DFT results

Q: What does r2SCAN+rVV10 give for KYAgTe4 (P4/nmm)?
A: The net spin moment is 0.00 μ_B/atom.

Q: What does r2SCAN+rVV10 give for TaOI2 (C2/m)?
A: The net spin moment is 0.00 μ_B/atom.

Q: What does r2SCAN give for CaU2O6 (Immm)?
A: The net spin moment is 0.00 μ_B/atom.

Task: estimate the r2SCAN result for V3Ni5B12 (Pm).
Answer: net spin moment 0.00 μ_B/atom

Task: estimate the PBE+U result for Mn3VO4 (Pm-3m).
Answer: net spin moment 0.00 μ_B/atom

Q: What does r2SCAN give for PbEu2I6 (P42/m)?
A: The net spin moment is 1.56 μ_B/atom.

Q: What does r2SCAN give for Rb2NpO4 (I4/mmm)?
A: The net spin moment is 0.00 μ_B/atom.

Q: What does r2SCAN give for Ac3Pd4Bi (Pmmm)?
A: The net spin moment is 0.00 μ_B/atom.